Within r2SCAN ΔSCF on r2SCAN+rVV10 geometries, a C atom (bonded to 3 H and C) of intact adsorbed EtSH on uncovered (110) face of molybdenum (coverage = 0.89/nm2) (remark: not checked against measurements; at best metastable, as a reacted form is lower) is found to have an initial-state part of the C 1s shift (relative to C bonded to 3 H and C in gaseous EtSH, after adding the adsorbate-free surface's work function) of 1.09 eV.